Calculated properties

* Ca2MgZn3Ga4 in P-4m2: r2SCAN meta-GGA bandwidth of hyperbolic dispersion 0.00 eV, mean imaginary part of the interband dielectric function from 800 to 2500 nm 19
* C16H12CdO5 in P2/c: r2SCAN+rVV10 shifted to the HSE06 gap index of refraction at 589 nm almost perpendicular to the ab-plane 1.61, refractive index along the b axis at 589 nm 2.22, RI at 589 nm (vibration direction 5° from a) 2.64
* PtTi2Se6 in C2/m: r2SCAN+rVV10 avg. Bader vol. (Pt) 17.2 Å^3, avg. Bader vol. (Ti) 9.5 Å^3, avg. Bader vol. (Se) 27.9 Å^3
* BaSr2O3 in Immm: r2SCAN meta-GGA average QTAIM charge of Ba 1.46 e, average QTAIM charge of Sr 1.54 e, average QTAIM charge of O -1.51 e
* Sc2Cu2Ga3 in Cmcm: r2SCAN meta-GGA formation energy -0.48 eV/atom
* Ba4AlIr2O10 in Cmc21: r2SCAN meta-GGA effective electron mass in the c direction 7.5 m_e, electron effective mass along a 9.0 m_e, effective mass of electrons along the crystallographic b axis 49 m_e
* C10H12FNO3 in P21: r2SCAN+rVV10 electron effective mass mn* (density of states) 2.5 m_e, effective density of states in the conduction band at 300 K 9.7e+19 cm⁻³, CB1–CB2 separation 0.61 eV, mh* 10 m_e, hole DOS mass mdh 11 m_e, VB effective density of states at 300 K 9e+20 cm⁻³
* Hf2CoB2 in Cmmm: r2SCAN meta-GGA unscreened Drude plasma energy 4.25 eV, minimum Drude plasma frequency over polarization directions 3.32 eV, lowest plasmon energy ħω_pl 20.17 eV, percentage of solar radiation absorbed by an opaque slab 50 %, visible light transmittance of a 10 nm film 31 %, bandwidth of hyperbolic dispersion 0.00 eV
* LiPb2B5O10 in P21/m: r2SCAN meta-GGA bulk modulus B0 59 GPa
* La8Co2Pd3 in C2/m: r2SCAN meta-GGA formation energy -0.32 eV/atom
* ZnFe2(SeO3)4 in Pc: r2SCAN+U C44 29.3 GPa, C55 32.9 GPa, C66 26.0 GPa, C15 7.4 GPa, C25 -2.8 GPa, C35 -5.1 GPa
* AgPdPt2O6 in Cmmm: r2SCAN meta-GGA reflection dip wavelength λ_dip 420 nm, reflectivity at the dip wavelength 32 %